Simulation summary

* silanol-terminated SiO2 (α-cristobalite, (101) face) with 4.9 single ≡Si–OH sites per nm², C atom (in a molecule with no bond to the surface; bonded to 3 H and Si; one of 3 alike) of intact adsorbed trimethyl(pyrrolidino)silane, surface coverage 0.61 nm⁻²: PBEsol ΔSCF on r2SCAN+rVV10 geometries (remark: not checked against measurements) core-level C 1s binding-energy shift (relative to C bonded to 3 H and Si in gaseous SiMe3(NC4H8)) -0.05 eV
* a-In-Zn-O (cation ratio In:Zn = 1:3), Zn atom (bonded to 4 O; 3.46 Å from the defect) at an O vacancy holding one H (charge +1; as H on metal; the missing O was bonded to 2 In and 2 Zn; nearest metals Zn at 1.8 Å, In at 2.2 Å, In at 2.4 Å, Zn at 2.6 Å and Zn at 3.0 Å): r²SCAN (remark: such values missed their lab check; a learned potential made the glass) QCC C_Q for Zn-67 18.4 MHz, quadrupole asymmetry parameter η 0.58
* gaseous CH3OCF2: ωB97M-V//ωB97X-D3(BJ) (remark: not checked against measurements) adiabatic EA (anion rearranges during geometry optimization) 3.93 eV
* RuCp2 adsorbed on Si0.5Ge0.5(100)-(2×1), with one H on each dimer atom, not dissociated, surface concentration 0.82E14 cm-2: r2SCAN+rVV10 (remark: one random arrangement of the alloy) Bader net charge on the adsorbed molecule or its fragments 0.00 e, adsorption-induced vacuum level shift -0.26 eV
* HCOOH adsorbed on Rh(211): detailed balance with unit sticking on RPBE//rev-vdW-DF2 (remark: the same calculation in rev-vdW-DF2 missed its lab check on binding energies) base-10 logarithm of the desorption rate constant in s⁻¹ at 200 °C 12.6, base-10 logarithm of the desorption rate constant in s⁻¹ at 300 °C 13.2, base-10 logarithm of the desorption rate constant in s⁻¹ at 400 °C 13.6
* low-density amorphous InGaZnO4 (5.24 g/cm³), O atom (bonded to 3 In and 1 Zn; 2.65 Å from the defect) at an O vacancy (charge +2; the missing O was bonded to 2 In and 2 Zn; nearest metals Zn at 2.3 Å, Zn at 3.1 Å, In at 3.1 Å and In at 3.2 Å): r²SCAN (remark: not checked against measurements; a learned potential made the glass; without the cell's charged background, about 0.2 eV higher per unit of positive charge; with the core hole its sign may differ) ΔEB(O 1s, initial state) with respect to the pristine-film O average 0.63 eV, initial-state ΔBE(O 1s) vs. the same atom without the defect 0.11 eV
* (Al, Ta) co-doped rutile TiO2 with 1 Al and 1 Ta on Ti sites in 8 formula units, epitaxial (110) film at a biaxial strain of 0%, most stable of the arrangements tested, Cm phase: r2SCAN+rVV10 (remark: not checked against measurements; for one orientation of the dopants) E(strained) − E(stress-free) 0.0 meV per formula unit, average in-plane normal stress (positive in tension) 0.0 GPa
* free pair of neutral boron and cadmium atoms, lowest state found, referenced to the free atoms: scalar-relativistic PBE0 (remark: not checked against measurements) energy relative to the separated atoms at R = 1.5 Å 5.181 eV, energy relative to the separated atoms at R = 1.6 Å 3.324 eV, energy relative to the separated atoms at R = 1.8 Å 1.036 eV, energy relative to the separated atoms at R = 2 Å 0.016 eV, energy relative to the separated atoms at R = 2.2 Å -0.373 eV
* gas-phase ligand exchange Rh(Me-amd)(CO)2 + AlH3 → RhH(CO)2 + AlH2(Me-amd), Me-amd: N,N'-dimethylacetamidinate: PBE0-D3(BJ) on a saddle from the learned potential OrbMol-v2 (remark: not checked against measurements; DFT didn't confirm this saddle) electronic energy of the transition state for step 2 of 2 on the singlet pathway relative to the separated reactants -176.8 kJ mol⁻¹
* a-TiO2 with a surface OH coverage of 4.1 per nm², tetrakis(dimethylamido)hafnium adsorbed on a full inhibitor layer of acetylacetone (enol) (bound by Hacac + OH* → C5H7O2* + H2O; 2.0 per nm²), less one molecule per cell,, 1.46 nm² supercell: r2SCAN+rVV10 (remark: not checked against measurements; one patch of a glass that a learned potential made) non-dissociative adsorption energy (negative if bound) -1.77 eV
* Pca2₁ ZrO2, 0% biaxially strained (111) film, homogeneous polarization reversal along the T-phase path: r2SCAN+rVV10 volume per cation site at the transition state 33.95 Å³, theoretical bandgap (at the transition state) 4.69 eV
* Cu (Fm-3m), step along [1-12] on the (110) surface, unreconstructed, one layer high, from the vicinal (11 9 -1) surface with terraces 10.3 Å wide, mean over the Cu atoms with 11 neighbours within 3.03 Å: GGA-PBEsol displacement Δz from the ideal bulk site along the outward normal of the vicinal surface 0.04 angstrom, average relative bond-length change Δd/d_bulk -0.4 %, mean energy of the filled d states (EF set to zero) -2.81 eV